DFT results

With DSH, we obtain for rhombohedral S (P = 8 GPa) a calculated energy band gap of 2.6 eV. Measurements on S (Fddd) at ambient pressure find a band gap of 2.5 eV.

Calculations on NiPt3O8 in P-3m1 (+1.5% biaxial strain in the (0001) plane) with DFT-HSE06 yield a calculated energy band gap of 1.9 eV.

Calculations on W3GaC2 in P63/mmc with HSEsol yield a calculated energy band gap of 0.0 eV.

With DFT-HSE06, we obtain for tetragonal ZnAl$_2$SnN$_4$ in I$\bar{4}$2m a calculated energy band gap of 2.9 eV.

Calculations on orthorhombic ZnHg$_2$S$_2$Se in Cmc2$_1$ with DFT (LDA) (remark: doubtful: the gap is so narrow that the bands may be crossed or inverted) yield a calculated energy band gap of 0.1 eV.

With DFT-HSE06, we obtain for tetragonal IrRhZnAl in P4$_2$22 a calculated energy band gap of 0.0 eV.

Calculations on CoPtRu2Si5 in P3m1 (on the lattice of CoPtNi2Si5) with DFT-HSE06 yield a calculated energy band gap of 0.0 eV.

Calculations on tetragonal AgCd$_2$AlTe$_4$ in I$\bar{4}$2m with PBE0 yield a calculated energy band gap of 2.4 eV.

Calculations on monoclinic MnReB$_8$ in P2/m (in the MnFeB$_8$ lattice) with DFT-PBEsol yield a calculated energy band gap of 0.0 eV.

With DFT-HSE06, we obtain for trigonal SrCaAg$_2$AsP in P$\bar{3}$m1 (+3% (0001) biaxial strain) a calculated energy band gap of 0.4 eV.

With GW (G₀W₀@PBE), we obtain for C5H4Br2OS2 in C2/c (at 3 GPa) a calculated energy band gap of 3.7 eV.

Calculations on GaAlAs2 in P3m1 with DFT-PBEsol yield a calculated energy band gap of 0.8 eV.

Calculations on orthorhombic FeB in Cmcm (under uniaxial strain of +1.5% in the [010] direction, other dimensions fixed) with DFT-PBEsol yield a calculated energy band gap of 0.0 eV. When unstrained FeB (Pnma) is measured, the band gap is 0 eV (a metal, no gap).

With DD-RSH-CAM+SOC, we obtain for orthorhombic CdSr$_2$O$_3$ in Immm a calculated energy band gap of 4.4 eV.

With HISS, we obtain for trigonal TaTi$_2$SiC$_4$ in P3m1 (-3% (10$\bar{1}$0) biaxial strain) a calculated energy band gap of 0.0 eV.

With DFT-r2SCAN, we obtain for cubic perovskite BaNbO$_3$ in Pm$\bar{3}$m (P = 3 GPa) a calculated energy band gap of 0.0 eV.

With DFT-r2SCAN, we obtain for rhombohedral Sc$_2$Ir$_3$Pb$_2$ in R3m a calculated energy band gap of 0.0 eV.

With HSE12s, we obtain for orthorhombic Cr$_2$Se$_2$ClI in Pmm2 (+1% (001) biaxial strain) a calculated energy band gap of 1.1 eV.

Calculations on Hf3NiP in Cmcm with DFT-r2SCAN yield a calculated energy band gap of 0.0 eV.

With DFT-HSE06, we obtain for Al2S3 in Cm a calculated energy band gap of 2.9 eV. When Al2S3 (wurtzite) is measured, the band gap is 4.1 eV (298 K).

With LDA (VWN)+SOC, we obtain for monoclinic AlCu$_5$ in P2/m a calculated energy band gap of 0.0 eV.

With M08-HX, we obtain for monoclinic SbSc$_3$S$_4$Te$_2$ in Cm a calculated energy band gap of 4.9 eV.

Calculations on trigonal Sn$_3$Br$_2$I$_4$ in P$\bar{3}$m1 (P = 6 GPa) with evGW0@PBEsol yield a calculated energy band gap of 1.8 eV.

Calculations on monoclinic MgCd$_3$Zn$_2$Se$_6$ in Cm with DFT-HSE06 (remark: doubtful: the differences between the cells may be largely numerical noise or rounding) yield a calculated energy band gap of 2.0 eV.

With vdW-DF2, we obtain for orthorhombic CoFe$_3$N$_4$ in Pmm2 a calculated energy band gap of 0.0 eV.

With DFT-HSE06, we obtain for orthorhombic KLaHf$_2$O$_6$ in Amm2 a calculated energy band gap of 5.1 eV.

Calculations on tetragonal La$_2$Pt$_4$GaAl$_3$ in P$\bar{4}$m2 with AM05 yield a calculated energy band gap of 0.0 eV.

With DFT-HSE06, we obtain for RbCrSe2 in R-3m (spins up-up-down-down) a calculated energy band gap of 2.0 eV.

With MS-PBEl, we obtain for orthorhombic Zn$_2$GaMg in Pmma (uniaxial strain ε = +1% along [001]) a calculated energy band gap of 0.0 eV.

Calculations on tetragonal MnFe$_2$MgN in P4/mmm (+2% (001) biaxial strain) with DFT (LDA) yield a calculated energy band gap of 0.0 eV.

With BLYP, we obtain for hexagonal CoCu$_7$ in P$\bar{6}$m2 a calculated energy band gap of 0.0 eV.

With DFT-PBEsol, we obtain for monoclinic CsH$_3$Cd$_2$S$_2$O$_{10}$ in C2/m a calculated energy band gap of 3.2 eV.